First-principles data

At the PBEsol+DMFT level, stannite-type CuInMn2Se4 shows a maximum dynamically screened moment of a d shell in the paramagnetic state of 4.809 μB and an instantaneous d-shell moment (maximum over sites) of 4.829 μB.
At the PBEsol+DMFT level, intermetallic Ca2NiAu3Ga4 (P-4m2, no. 115) shows a maximum dynamically screened moment of a d shell in the paramagnetic state of 0.094 μB, an instantaneous d-shell moment (maximum over sites) of 0.966 μB and a quasiparticle mass enhancement 1/Z of 1.090.